{"compound": "Cu3NbSe2S2", "space_group": "Cmm2", "method": "r2SCAN", "rms displacement along one axis at 298 K (Cu) [Å]": 0.120, "rms displacement along one axis at 298 K (Nb) [Å]": 0.078, "rms displacement along one axis at 298 K (Se) [Å]": 0.099, "rms displacement along one axis at 298 K (S) [Å]": 0.099}